Calculated properties

Formula	System	Method	Remark	Result
complex of one oxygen vacancy and 2 hydrogen atoms near the interface of orthorhombic-phase Hf<sub>0.5</sub>Zr<sub>0.5</sub>O<sub>2</sub>(100) on amorphous SiO<sub>2</sub>	at a depth of 3.0 Å in orthorhombic Hf<sub>0.5</sub>Zr<sub>0.5</sub>O<sub>2</sub>, measured from interface 1	HISS	one site in one model; the same calculation in HSE06 missed its lab check	transition level above valence band of orthorhombic Hf0.5Zr0.5O2 (+2/0) 4.20 eV; transition level above valence band of orthorhombic Hf0.5Zr0.5O2 (0/-1) 5.79 eV; transition level above valence band of orthorhombic Hf0.5Zr0.5O2 (-1/-2) 6.17 eV
O atom in an interstitial position near the boundary between orthorhombic Hf<sub>0.5</sub>Zr<sub>0.5</sub>O<sub>2</sub>(100) and amorphous Al<sub>2</sub>O<sub>3</sub>	2.4 Å from interface 1 in a-Al<sub>2</sub>O<sub>3</sub>, bonded to 4 Al for q = 0 and to 3 Al for q = -2	DFT-r2SCAN	one site in one model; not converged with the cell's size; the same calculation in HSE06 missed its lab check	transition level above valence band of orthorhombic Hf0.5Zr0.5O2 (0/-2) 1.64 eV